PBE predicts that BaTi₂HfO₆ (space group R32) has a ΔE_f of -2.83 eV per atom. PBE gives W₂NbSi₆ (space group Fmmm) a ΔE_f of -0.38 eV per atom. PBE gives a 2D sheet of WSSe a ΔE_f of -0.44 eV per atom. PBE+D3(BJ) gives arsenic triselenide (As₂Se₃) (space group R3̄m) a ΔE_f of -0.13 eV per atom. In the lab, As2Se3 (monoclinic, P21/c) shows a formation enthalpy of -102.5 kJ/mol (298.15 K). PBE+D3(BJ) gives TaTi₃S₈ (space group P3̄m1) a ΔE_f of -1.37 eV per atom. PBEsol predicts that GaAlN2 (space group P3m1) has a ΔE_f of -1.07 eV per atom. PET-OMAD-S (machine-learned potential) gives Y₃Si₆N₁₁ (space group P4bm) a ΔE_f of -1.47 eV per atom. PBE predicts that Ge4SnC3 (space group P3m1) has a ΔE_f of 0.68 eV per atom. r²SCAN predicts that SrCaGaTaO₆ (space group I4̄) has a ΔE_f of -3.06 eV per atom. PBEsol gives BaBeS2 (space group P3m1) a ΔE_f of -1.01 eV per atom. LDA gives Mg₆GaSn (space group P4/mmm) a ΔE_f of -0.08 eV per atom. PBE+D3(BJ) gives wurtzite silicon carbide (starting from the wurtzite structure) (remark: doubtful: it includes the strain energy of another functional's geometry) a ΔE_f of -0.29 eV per atom. When SiC (cubic, beta, F-43m) is measured, the formation enthalpy is -65.3 kJ/mol (298.15 K). LDA gives MoReS₄ (space group P3̄m1) (remark: doubtful: it includes the strain energy of another functional's geometry) a ΔE_f of -0.78 eV per atom. RPBE gives TiVO₄ (space group I4̄m2) (remark: doubtful: it includes the strain energy of another functional's geometry) a ΔE_f of -2.52 eV per atom. WC predicts that Tl₂InBr₃ (space group Cmmm) has a ΔE_f of -0.95 eV per atom. PBEsol predicts that ScNbGe₂ (space group Amm2) has a ΔE_f of -0.46 eV per atom. r2SCAN+rVV10 predicts that ordered SnS₁.₅Se₀.₅ (space group Cm) (Cm configuration, 42% heteroatomic pairs) has a ΔE_f of -0.56 eV per atom. r2SCAN+D3(BJ) gives bismuth disulfide (BiS₂) (space group C2/m) a ΔE_f of -0.43 eV per atom. PET-OMat-S (machine-learned potential) gives CrAl₂B₂ (space group Imm2) a ΔE_f of 0.09 eV per atom. PW91 gives Pd₂Te₂SeS (space group Pm) (remark: doubtful: it includes the strain energy of another functional's geometry) a ΔE_f of -0.28 eV per atom. PBEsol gives CuBiTe₂ (space group Pnma) a ΔE_f of -0.09 eV per atom. In the lab, CuBiTe2 (phase not stated) shows a formation enthalpy of -61.3 kJ/mol (298 K, EMF). PBE+U gives NaCoZr₂F₁₁ (space group C2/m) a ΔE_f of -3.65 eV per atom. PBE predicts that MgPbB₄C₄ (space group P2/m) has a ΔE_f of 0.07 eV per atom. revTPSS predicts that Pb2CuO2Br (space group R-3m) (remark: doubtful: it includes the strain energy of another functional's geometry) has a ΔE_f of -0.83 eV per atom.